PBE+D3(BJ) run on Hf2TiSe6 in R-3, No. 148 (remark: doubtful) finished: average DOS within approximately ±0.2 eV of the Fermi level = 0.136 states/eV per atom
PBE run on TiSnS4 in Imma, No. 74, uniaxial strain ε = -0.5% along [001] finished: E_strain = 0.097 meV/atom, uniaxial tensile stress (negative in compression) = -0.211 GPa
PBE run on Sc4InAl3N8 in C2/m finished: compression modulus = 200 GPa
LDA run on Ti7NiSi8 in Pm, No. 6, (001) in-plane biaxial strain of -1.2% finished: average DOS within approximately ±0.4 eV of the Fermi level = 0.568 states/eV per atom